ZnCaO2 (space group Pnma) by r²SCAN shifted to the HSE06 gap => static refractive index n(0) 1.93, ε∞ 3.72, optical constant n at 589 nm 1.97, birefringence Δn at long wavelengths 0.014, birefringence at 589 nm 0.013, Abbe value 32
PaLaGe2O8 (space group I-4m2) by r²SCAN shifted to the HSE06 gap => static refractive index n(0) 1.94, ε∞ 3.77, optical constant n at 589 nm 1.99, birefringence Δn at long wavelengths 0.081, birefringence at 589 nm 0.087, Abbe value 30
AuLiF2 (space group R-3m) by r²SCAN shifted to the HSE06 gap => static refractive index n(0) 2.27, ε∞ 5.13, optical constant n at 589 nm 2.46, birefringence Δn at long wavelengths 0.524, birefringence at 589 nm 0.728, direct optical absorption onset E_onset at 1 μm⁻¹ 3.54 eV
MnLaN2 (space group Pmmn) by r²SCAN shifted to the HSE06 gap => static refractive index n(0) 3.24, ε∞ 10.5, optical constant n at 589 nm 4.06, birefringence Δn at long wavelengths 0.140, birefringence at 589 nm 0.496, direct optical absorption onset E_onset at 1 μm⁻¹ 1.62 eV
TlLiCs2Br6 (space group Fm-3m) by r²SCAN+rVV10 shifted to the HSE06 gap => static refractive index n(0) 2.00, ε∞ 3.99, optical constant n at 589 nm 2.26, direct optical absorption onset E_onset at 1 μm⁻¹ 1.97 eV, calculated blueshift of the absorption onset from the bandgap 0.36 eV, direct optical absorption onset E_onset at 10 μm⁻¹ 2.73 eV
SrPF7 (space group P-1) by r²SCAN shifted to the HSE06 gap => static refractive index n(0) 1.41, ε∞ 1.98, optical constant n at 589 nm 1.41, birefringence Δn at long wavelengths 0.014, birefringence at 589 nm 0.014, Abbe value 130
MoSr3N4 (space group C2/c) by r²SCAN shifted to the HSE06 gap => static refractive index n(0) 2.27, ε∞ 5.15, optical constant n at 589 nm 2.39, birefringence Δn at long wavelengths 0.039, birefringence at 589 nm 0.046, Abbe value 13
C18H26CuN4O4 (space group P-1) by r²SCAN+rVV10 shifted to the HSE06 gap => static refractive index n(0) 1.69, ε∞ 2.86, optical constant n at 589 nm 1.72, birefringence Δn at long wavelengths 0.251, birefringence at 589 nm 0.284, Abbe value 30